Simulation summary

Calculations on Ar_i in ordered Sc0.125Al0.875N (Cm) (an ordered alloy) with DD-RSH-CAM yield a shortest Ar–N bond length, q = +1 of 2.09 angstrom and a shortest Ar–Al bond length, q = 0 of 2.17 angstrom.